Computed values

1. Hg₂Zn₃₃IrTe₃₆ [Pmm2]: r2SCAN maximum local magnetic moment 0.89 μ_B, magnetization 0.00 T, min(E_non-FM) − E_FM -112 meV per magnetic atom
2. Sr₂MnSi₂O₇ melilite: r²SCAN+U maximum local magnetic moment 4.05 μ_B, magnetization 0.00 T, min(E_non-FM) − E_FM -2 meV per magnetic atom